{"formula": "cubic HgSb3", "sg": "Pm-3m", "xc": "PBE", "remark": "doubtful", "average vF [10⁵ m/s]": 6.225}
{"formula": "cubic MoCo", "sg": "Pm-3m", "xc": "r2SCAN+rVV10", "remark": "not the ground state; doubtful", "average vF [10⁵ m/s]": 5.083, "G_Hill [GPa]": 52.96, "modulus of elasticity (Hill average) [GPa]": 148.1, "stiffness matrix element C11 [GPa]": 252.2, "stiffness matrix element C12 [GPa]": 238.0, "stiffness matrix element C44 [GPa]": 144.1}